First-principles data

RPBE run on K3Tl3Bi2 (010) [Cmcm] (remark: on (010), next to Bi, K and Tl) finished: RPBE energy barrier for dissociative chemisorption of H2(g) = 1.169 eV, H2 dissociation TS energy (RPBE) = 1.17 eV, RPBE dissociative adsorption energy of H2 (adjacent fragments) = 1.16 eV
r²SCAN+rVV10 run on AgHg2InS4 [Cm], neutral silver-site vacancy, Ag-rich finished: E_form = 1.02 eV